Within PBEsol ΔSCF on r2SCAN+rVV10 geometries, a surface Hf atom (bonded to 5 O, and to N of the adsorbate; 0.6 Å below the adsorbate-free surface's top heavy atom; one of 2 alike) beside intact adsorbed Hf(NMe2)4 on pristine (001) facet of m-HfO<sub>2</sub> (coverage 0.95 × 10¹⁴ cm⁻²) (remark: its lab check passed, but had no case like this; the surface is metastable, as it has a lower form; partly dissociated, with a bond stretched by over 18%; includes a rearrangement of the slab; its calibration, in a metal, may not carry over; less sure for a transition metal in a compound) is found to have a core-level Hf 4f7/2 binding energy (from the vacuum level of the adsorbate-free surface, calibrated to one measured line) of 21.46 eV.